Computed values

According to rev-vdW-DF2, the reaction CH3CH2CH2C* → CH3CH2CHC* + H* on Si-terminated ZrSi2(021) (axes c < a < b) (remark: this method missed its lab check) has an activation barrier from the adsorbed reactant of 0.74 eV.

At the ωB97M-V//ωB97X-D3(BJ) level, gaseous Al(tBu)Cl2 (name: (tert-butyl)dichloroaluminium) (remark: not checked against measurements) shows an adiabatic electron affinity of 0.86 eV and an anion vertical detachment energy of 1.85 eV.

At the rev-vdW-DF2 level, NH$_{3}$(ads) → NH$_{2}$(ads) + H(ads) on MeCp-covered Ir(111) (1.2 MeCp/nm²) (periodic surface cell of 1.61 square nanometres) (remark: this method missed its lab check on clean surfaces' barriers; any barrier to entering the layer is left out) shows an energy of the transition state relative to the gas-phase reactant of 0.16 eV.

According to rev-vdW-DF2//r²SCAN+rVV10, the reaction Ga* + 3 F* + 2 Hhfac(g) → Ga vacancy + GaF(hfac)2(g) + 2 HF(g) at a top Ga atom (originally bonded to 6 F) on GaF$_{3}$ (01$\bar{1}$2) facet at its site of sixfold coordination (in-plane supercell area: 2.01 nm2) (remark: r2SCAN+rVV10 missed its lab check on which materials etch) has an overall reaction energy per atom removed of 2.84 eV.

According to r²SCAN-D4//PBE0-D3(BJ), the gas-phase reaction TaCl5 → TaCl4 + Cl has a reaction enthalpy at 298 K of 364.2 kJ/mol.

At the DD-PBE0 on HSE06 geometries level, interstitial nitrogen ($\mathrm{N_{i}}$) in HZO [Pc, No. 7] (polar orthorhombic phase, Hf and Zr in alternate (001) planes, charge -2, spin 1/2, about C1 symmetry, nucleus: Zr with 7 O at 2.08 to 2.49 Å and 1 N at 2.27 Å, 2.27 Å from the atom with the most spin) (remark: this charge is never the stable one; the isotropic part is numerically unsure by about 3 MHz; the isotropic part lacks core polarization) shows an isotropic ⁹¹Zr hyperfine coupling a of 9.82 MHz.

At the r²SCAN+rVV10//rev-vdW-DF2 level, the dissociation of adsorbed HCOOH into adsorbed COOH and H on F-precovered Mo(110) (10.7 F atoms per nm²) (periodic surface cell of 1.12 square nanometres) (remark: the same calculation in rev-vdW-DF2 missed its lab check on clean surfaces' barriers; the layer rearranges into a higher form than its reference, and a lower one may exist; the layer has a lower arrangement that the search missed; the barrier may be too high, as the path starts above the reactants' lowest state) shows an activation barrier from the adsorbed reactant of 0.45 eV and a reverse activation barrier from the separately adsorbed products of 1.00 eV.

According to r²SCAN+rVV10, rock salt AlN with Y on 50% of the cation sites (stress-free, one quasi-random Al24Y24N48 cell) has a mean Bader charge of Al of 2.47 e, a mean Bader charge of Y of 1.99 e and a mean Bader charge of N of -2.23 e.

According to rev-vdW-DF2, interstitial Se inside the layer in free-standing monolayer WSe2 (2H) under 4% biaxial tension (remark: the same atoms are lower as another defect; not checked against measurements) has a formation energy when neutral (from solid Se) of 3.98 eV, a formation energy when neutral (W-rich) of 4.65 eV and a formation energy when neutral (Se-rich) of 3.98 eV.

According to r²SCAN ΔSCF on r²SCAN+rVV10 geometries, a C atom (in C2H6Pt; bonded to 3 H and Pt; one of 2 alike) of reacted Pt(MeCp)Me3 (split into C2H6Pt (on Ru), C6H7 (on Ru) and CH3 (on Ru)) on bare Ru(0001) (coverage 0.99 per nm²) (remark: its lab check passed, but had no case like this; other products may be lower) has a core-level C 1s binding energy (from the Fermi level, calibrated to one measured line) of 283.32 eV.

At the HSE06 on r²SCAN+rVV10 geometries level, indium-doped zinc blende Al$_{0.67}$Sc$_{0.33}$N, 2.08 at.% on the cation sublattice (0 GPa, Al$_{31}$Sc$_{16}$InN$_{48}$ quasirandom supercell, single configuration) (remark: this method missed its lab check) shows a calculated band gap (counting any defect levels) of 4.07 eV.

According to r²SCAN + a Boltzmann size-effect model, orthorhombic palladium monosilicide ((110) single crystal, in-plane transport perpendicular to [001], fully diffuse surface scattering (p = 0)) (remark: not checked against measurements; its bulk resistivity comes from a calculation that missed its lab check) has a thin-film resistivity at 295 K (5 nm thick) of 26.3 μΩ cm, a thin-film resistivity at 295 K (10 nm thick) of 19.7 μΩ cm and a thin-film resistivity at 295 K (20 nm thick) of 16.3 μΩ cm.